At the DD-RSH-CAM level, Ag_{Al} in rhombohedral lanthanum aluminate (remark: less sure for a partly filled d or f shell; r2SCAN misplaces the host's 4f levels; a charge may not be stable; the host's gap may be too wide) shows a (+/2+) CTL above the VBM of 1.40 eV, a (+/2+) CTL below the CBM of 5.02 eV, a (0/+) CTL above the VBM of 1.49 eV and a (0/+) CTL below the CBM of 4.93 eV. According to transition-state theory on HSE06-D3(BJ)//r²SCAN+rVV10 with a ωB97M-V cluster correction, the reaction O-SiH3* + AcOH → O-SiH2(OAc)* + H2 (co-reactant's ligand exchange; following O-H* + SiH3(NiPr2) → O-SiH3* + HNiPr2; the grafted Si is bonded to one O of the surface) on α-cristobalite SiO2(101) with a single-silanol surface concentration of 4.9 × 10¹⁴ cm⁻² (1.63 nm² supercell) (remark: r2SCAN+rVV10 missed its lab check on barriers) has a lg(k/s⁻¹) for passage over the barrier from the adsorbed state at 300 °C of 0.5 and a lg(k/s⁻¹) for passage over the barrier from the adsorbed state at 400 °C of 2.1. According to LAK ΔSCF on r²SCAN geometries, an In atom (with a share of the trapped electrons; neighbours O at 2.08, 2.15 and 2.16 Å; nearest metal Zn at 2.74 Å; 1.78 Å from the defect) at an O vacancy with one H 4.2 Å away (charge -1; as H on metal; the missing O was bonded to 1 In and 2 Ga; the metals nearest to the vacant site are Zn at 1.7 Å, In at 1.8 Å, In at 2.3 Å, In at 2.4 Å and Ga at 3.5 Å) in a-In–Ga–Zn–O with cation ratio In:Ga:Zn = 4:1:1 (remark: not checked against measurements; a learned potential made the glass; metals trap two of the electrons, and in HSE06 such forms are almost never as stable as charge +1; without the cell's charged background, about 0.2 eV higher per unit of positive charge) has an In 3d chemical shift in binding energy, referenced to the average of all In sites in the defect-free film of 0.08 eV. According to optB88-vdW//rev-vdW-DF2, the reaction Ir(CH2CHCH2)(CO)3(g) + 1/4 O2(g) → Ir(s) + CH2CCH2(g) + 3 CO(g) + 1/2 H2O(g) (remark: this method missed its lab check, putting depositions too far uphill) has an electronic contribution to the reaction energy of 1.96 eV, a reaction free energy ΔG(T = 200 °C, p_i = 1 bar for each gas) of -0.52 eV, a reaction free energy ΔG(T = 300 °C, p_i = 1 bar for each gas) of -0.98 eV and a reaction free energy ΔG(T = 400 °C, p_i = 1 bar for each gas) of -1.44 eV. According to harmonic transition-state theory on r²SCAN+rVV10//rev-vdW-DF2, Al(CH3)2Cl_ads → Al(CH3)Cl_ads + CH3_ads on the Al/Ir-terminated (110) face of IrAl (areal density of preadsorbed Ir = 15.6 nm⁻²) (surface cell area 1.02 nm²) (remark: the same calculation in rev-vdW-DF2 missed its lab check on clean surfaces' barriers; a bond is so stretched that an adsorbate may be little more than its pieces; an adsorbed state may be short-lived; it may split as it lands; may be too fast, as any rise to the separated fragments isn't counted; further bonds break past the saddle) has a 200 °C forward rate constant, log10(k/s⁻¹) of 8.8, a 300 °C forward rate constant, log10(k/s⁻¹) of 9.6 and a 400 °C forward rate constant, log10(k/s⁻¹) of 10.2. According to DFT (r2SCAN), an As vacancy with added NH near the interface of Al2O3 on As-terminated In0.5Ga0.5As(001) (depth 1.1 Å in the In0.5Ga0.5As, upper As-terminated (001) face against Al2O3, interface 1) (remark: one site in one model; not checked against measurements) has an energy of the passivation reaction with N2 and H2 molecules as atom reservoirs, Fermi level at the mid-gap of In0.5Ga0.5As, exothermic < 0 of -1.65 eV and a passivation reaction energy (negative if exothermic) from NH3, releasing H2 (Fermi level at mid-gap of In0.5Ga0.5As) of -0.66 eV. According to DFT (r2SCAN), N_{P}-O_{P} in gallium phosphide (Cs-symmetric defect, net charge 0) has a mean bond length d_O–Ga from the defect O to its 3 nearest Ga atoms (64-atom host supercell, 1×1×1 k-mesh) of 2.004 Å, a mean bond length d_N–Ga from the defect N to its 4 nearest Ga atoms (64-atom host supercell, 1×1×1 k-mesh) of 2.049 Å and a total spin magnetic moment of 1 μB. According to DFT (r2SCAN), a Ga atom (with a share of the trapped electrons; neighbours O at 1.83, 1.86 and 1.94 Å; nearest metal Ga at 2.39 Å; 1.69 Å from the defect) at an O vacancy (charge 0; the missing O was bonded to 2 Ga and 1 Zn; nearest metals Ga at 1.7 Å, Ga at 1.7 Å, Zn at 2.8 Å, Ga at 3.2 Å and Ga at 3.3 Å) in a-In–Ga–Zn–O with cation ratio In:Ga:Zn = 1:3:2 (remark: not checked against measurements; a learned potential made the glass; with the core hole its sign may differ) has a Ga 1s binding energy shift in the initial-state approximation, relative to the Ga mean in the pristine film of 0.11 eV and a Ga 1s binding energy shift in the initial-state approximation, relative to the same atom without the defect of 0.29 eV. At the HSE06 at r²SCAN's lattice level, Cl_{C}-P_{Si} in 4H-silicon carbide [No. 186] (4H polytype, charge +1, Cs symmetry, local vibrational mode: the 2nd highest of 3, mostly of atoms other than the defect's P, in a phonon gap) (remark: its lab check passed, but had no case like this) shows a mode frequency (harmonic) of 682 1/cm. At the r²SCAN+rVV10//rev-vdW-DF2 level, the reaction WO2Cl2* → WO2Cl* + Cl* on Si-terminated tetragonal WSi2(112) precovered with 4.0 N(CH3)2 per nm² (1.24 nm² cell) (remark: the same calculation in rev-vdW-DF2 missed its lab check on clean surfaces' barriers; the surface itself rearranges; the layer rearranges into a higher form than its reference, and a lower one may exist; the saddle has no imaginary mode on a rigid slab) shows an activation barrier relative to the adsorbed reactant of 0.81 eV. According to r²SCAN+rVV10, H-terminated Ge(100)-(2×1) (one H on each dimer atom) after adsorption of 6.3 O per nm² (1.28 nm² surface cell) (remark: a rebuilt layer, which a real surface needn't reach; from a provisional projection) has a pre-modification mean ICOHP of the Ge-Ge back bonds that survive, at surface Ge that becomes bonded to 2 added O of -5.22 eV and an average back-bond ICOHP to Ge after surface modification (unbroken bonds, surface Ge with 2 added O) of -5.32 eV. At the LAK on r²SCAN geometries level, an O atom (bonded to 1 Ga and 2 Zn; 2.88 Å from the defect) at an O vacancy holding two H (charge +2; as one H on metal and a hydroxyl; the missing O was bonded to 1 Ga and 3 Zn; nearest metals Ga at 1.7 Å, Zn at 2.1 Å, Zn at 2.1 Å, Zn at 2.3 Å and Zn at 3.4 Å) in amorphous Ga-Zn oxide (Ga:Zn = 1:5) (remark: such values missed their lab check; a learned potential made the glass) shows a ¹⁷O quadrupole coupling C_Q (eQV_zz/h) of 3.45 MHz. According to PBEsol on r²SCAN geometries, Pd on W's site in amorphous W36Si14N50 (mean over sites) (remark: not checked against measurements; a learned potential made the glass; only 1 site gave a value; sites were chosen for an easy hop of the host's atom) has a binding energy of the solute–V_W pair at neighbouring sites (positive = bound) of 0.56 eV. According to DFT (PBEsol), Ti-substituted Pca2₁ Hf0.5Zr0.5O2, 12.5% of cation sites ((001) film with ε_xx = ε_yy = -2% in the film plane, one Hf14Zr14Ti4O64 SQS supercell, homogeneous reversal, former spacer layers carrying the polarization afterwards and former polar layers acting as spacers) (remark: the same calculation in r2SCAN+rVV10 missed its lab check; real films switch at far lower fields) has an ideal coercive field from the steepest point of the switching energy profile, forward of 15.9 MV/cm and an ideal coercive field from the steepest point of the switching energy profile, backward of 15.2 MV/cm. At the ωB97X-D3(BJ) level, the ligand-exchange pathway from WH(O)2Cl + SiH4 to WH2(O)2 + SiH3Cl in the gas phase shows a ΔS‡ (298 K, 1 bar, singlet path, vs. separated reactants) of -142.1 J/(mol K) and a zero-point energy correction to the activation enthalpy from separated reactants (singlet pathway) of 7.9 kJ/mol. At the DFT (r2SCAN) level, GaN (wurtzite), Li content 4.17% and Hf content 8.33% of cation sites (no applied stress, one quasirandom Ga42Hf4Li2N48 supercell, single-domain homogeneous reversal by way of the h-BN-type structure) (remark: the same calculation in r2SCAN+rVV10 missed its lab check; real films switch at far lower fields) shows an ideal coercive field from the steepest point of the switching energy profile, forward of 32.0 MV/cm and an ideal coercive field from the steepest point of the switching energy profile, backward of 30.7 MV/cm.